First-principles data

β-Si$_{3}$N$_{4}$(0001) functionalized with 6.0 NH$_{2}$ and 6.0 NH per square nanometer, reaction N-H* + PO(OMe)3 → N-PO(OMe)2* + MeOH (first ligand exchange), simulation cell of area 1.50 nm² by r²SCAN+rVV10 -> d_P–N (newly formed bond, final state) 1.62 Å